DFT results

orthorhombic PbCa2 (Pnma), neutral V(Ca) (4-fold site), 24-atom supercell, Pb-rich conditions by PET-OMat-S (machine-learned potential) -> formation energy 0.80 eV
cubic GaIrV6 (Pm-3), neutral v(V), 32-atom simulation cell by r2SCAN meta-GGA -> DOS near EF (about ±0.4 eV) 0.906 states/eV per atom
VRh2Ga (P4/mmm), (110) surface, 5.9 Å film by r2SCAN+SOC -> DOS near EF (about ±0.2 eV) 0.806 states/eV per atom
rhombohedral Fe2LaSi (R3m) by r2SCAN meta-GGA (remark: doubtful: it includes the strain energy of another functional's geometry) -> formation energy from the elements -0.22 eV/atom
monoclinic InNaGe2O6 (C2/c), neutral Na(In), 40-atom cell, chemical potentials of the pure elements by MACE-MPA-0 (machine-learned potential) -> formation energy 3.20 eV
cubic HfSeTe(001) slab (F-43m), 10.9 Å thick film by MS-PBEl -> electron affinity (EA) 4.99 eV
cubic Mo15Nb (Pm-3m), neutral B(i), 32-atom supercell, Nb-rich conditions by DFT (PBEsol) -> formation energy 1.79 eV
monoclinic ReMo3TaS10 (Cm), ultrathin sheet, thickness of 2 layers by rVV10 -> energy of cleavage 0.48 J m-2
trigonal Pt2YB (P3212), Ir(Pt), 1 out of 18 by r2SCAN meta-GGA -> energy of substitution 0.51 eV
YSc2N3 (Pmmn), (100) surface, 8.1 Å film by PET-OMAD-S (machine-learned potential) -> E_surf 2.69 J m-2
SrSnO3 (R-3c), (11-20) surface, 8.6 Å film by HSE06 hybrid DFT -> mean NN distance 2.092 Å, film thickness measured between the outermost atomic centers 7.833 Å, shortest interatomic contact 1.938 Å
trigonal Ni6ZrGe6 (P-31m) by DFT-LDA -> DOS near EF (about ±0.4 eV) 0.634 states/eV per atom